Ca23 Hf1 O48 Th1 W7 [P-1, no. 2]
functional: r2SCANh
theoretical band gap: 3.32 eV

Al4 Ba1 Ir4 [P4/nmm, no. 129]
functional: r2SCAN+rVV10
net magnetic moment: 0.00 μB/atom

B3 Ba2 K1 La2 O9 Te1 [C2221, no. 20]
functional: r2SCAN+rVV10
volume: 16.6 Å³/atom

As8 Hf4 O27 [P1, no. 1]
functional: r²SCAN
bulk modulus: 21 GPa

B8 Hf5 In2 [C2/m, no. 12]
functional: r²SCAN
formation energy: -0.87 eV/atom

Cl8 Ge1 H8 S8 Zn7 [P1, no. 1]
functional: HSE06
theoretical band gap: 4.21 eV

(010)-oriented Al23 S24 Te12 V1 surface [P1, no. 1]
functional: r²SCAN
surface energy: 0.51 J/m2

Cs1 Ge5 Nb3 [P6/mmm, no. 191]
functional: r2SCAN+rVV10
formation energy: -0.19 eV/atom

As49 La4 Rh3 Ru12 [R-3, no. 148]
functional: r²SCAN
bulk modulus: 130 GPa

GdGaO3 [Pnma], (010) surface, against: SiC
functional: HSE06, as a correction to r2SCAN
remark: about 0.8 eV less on a face of like energy
ionisation energy by HSE06: 7.69 eV
electron affinity by HSE06: 2.03 eV

(010)-oriented Ga2 Ge1 Pt3 Si3 surface [Pcca, no. 54]
functional: r²SCAN
work function: 4.74 eV

Co1 O4 V1 [C2/m, no. 12]
functional: r2SCAN+U
volume: 10.6 Å³/atom